Simulation summary

| compound | symmetry | theory | result |
|---|---|---|---|
| FeBr3 (ferric bromide) | #148 | r2SCAN+U+rVV10 | exfoliation energy 13.4 meV/Å²; exfoliation energy 60 meV/atom; layer ionisation energy 7.21 eV; layer electron affinity 5.50 eV |
| MnVTe4 | P2/m | r2SCAN+rVV10 | exfoliation energy 23.9 meV/Å²; exfoliation energy 101 meV/atom; layer states at Fermi level 0.30 per eV per atom; layer work function 5.10 eV; layer net moment 4.47 μB per formula unit |
| Na2OsCl6 | R-3 | r2SCAN+rVV10 | exfoliation energy 12.1 meV/Å²; exfoliation energy 52 meV/atom; layer ionisation energy 6.40 eV; layer electron affinity 5.85 eV |
| CrSb2S6 | #12 | r2SCAN+rVV10 | exfoliation energy 18.4 meV/Å²; exfoliation energy 69 meV/atom; layer states at Fermi level 0.40 per eV per atom; layer work function 5.55 eV; layer thickness between outermost nuclei 3.00 Å |
| TiTaF | Cm | r2SCAN+rVV10 | exfoliation energy 22.5 meV/Å²; exfoliation energy 28 meV/atom; layer states at Fermi level 0.74 per eV per atom; layer work function 4.73 eV; layer thickness between outermost nuclei 9.47 Å |
| GdI3 (gadolinium(III) iodide) | #148 | r2SCAN+rVV10 | exfoliation energy 11.3 meV/Å²; exfoliation energy 70 meV/atom; layer ionisation energy 6.89 eV |
| LiReO2F4 | #113 | r2SCAN+rVV10 | exfoliation energy 18.8 meV/Å²; exfoliation energy 25 meV/atom; layer ionisation energy 9.44 eV |
| InGeS3 | #162 | r2SCAN+rVV10 | exfoliation energy 15.6 meV/Å²; exfoliation energy 54 meV/atom; exfoliation energy from a better stacking 17.2 meV/Å²; layer ionisation energy 6.60 eV |
| Sr3Bi2Se6 | #166 | r2SCAN+rVV10 | exfoliation energy 18.3 meV/Å²; exfoliation energy 27 meV/atom; layer ionisation energy 6.53 eV |
| HfNb2Te2 | I4/mmm | r2SCAN+rVV10 | exfoliation energy 30.0 meV/Å²; exfoliation energy 75 meV/atom; layer states at Fermi level 0.69 per eV per atom; layer work function 3.95 eV; layer thickness between outermost nuclei 6.05 Å |
| Lu(SH)S | #36 | r2SCAN+rVV10 | exfoliation energy 12.9 meV/Å²; exfoliation energy 33 meV/atom; exfoliation energy from a better stacking 18.5 meV/Å²; layer ionisation energy 6.47 eV |
| RbPaF6 | #67 | r2SCAN+rVV10 | exfoliation energy 5.6 meV/Å²; exfoliation energy 19 meV/atom; exfoliation energy from a better stacking 15.0 meV/Å² |